r²SCAN run on La6Ru3Au (P21/m) finished: mean atomic volume = 28.8 Å^3/atom